[r2SCAN] Mg2 Pd5 Pt1 in Pbam: interband contribution to ε2 at 3 eV = 12, interband contribution to ε2 at 5 eV = 5.0